Calculated properties

crystal; symmetry; theory; result
B5N4P; I-4; r2SCAN meta-GGA; "unit cell dimension a 6.049 Å; cell length c 3.823 Å; ρ_calc 3.349 g/cm^3; mean nearest-neighbor separation 1.619 Å"
ZrV4W; F-43m; OFR2; DOS near EF (about ±0.2 eV) 1.479 states/eV per atom